DFT results

## Co3Ga2Ge in Cmmm
r2SCAN results
centroid of the Co-projected phonon DOS: 176 cm⁻¹
centroid of the Ga-projected phonon DOS: 184 cm⁻¹
centroid of the Ge-projected phonon DOS: 189 cm⁻¹